- AgP2 (silver phosphide) in No. 14, biaxial ε∥ = -1%, (100) plane: DSH calculated E_gap 1.12 eV